First-principles data

Within PBEsol, L21 Ru$_{2}$MnGa (remark: not the ground state) is found to have a theoretical band gap of 0.00 eV.
Within HSE06, KLa$_{2}$NbO$_{6}$ (potassium lanthanum niobium oxide) [C2/m] (+2% biaxial strain in the (001) plane) is found to have a theoretical band gap of 5.29 eV.
TaRuN$_{2}$ (tantalum ruthenium nitride) [Pmm2] was studied in PBEsol, where its theoretical band gap equals 0.00 eV.
Within optB88-vdW, Se4 Te1 Ti1 [C2/m] (on the lattice of ZrTeSe4) is found to have a theoretical band gap of 0.17 eV.
AgCd intermetallic [P4/mmm] was studied in HSE06, where its theoretical band gap equals 0.00 eV. In experiments on AgCd (Pm-3m), the band gap is 0 eV (metallic, no gap).
Within r2SCAN+rVV10, LaTaO4 [P2/c] is found to have a theoretical band gap of 4.39 eV.
BaAuO$_{2}$ (barium gold oxide) [P6$_{3}$/mmc] (+3.38% shear strain between [0001] and [11-20]) was studied in MVS, where its theoretical band gap equals 0.00 eV.
Within PBE0, Cd4 S1 Se1 Te2 [P$\bar{4}$2m] (+2.25% shear strain between [001] and [100]) is found to have a theoretical band gap of 1.83 eV.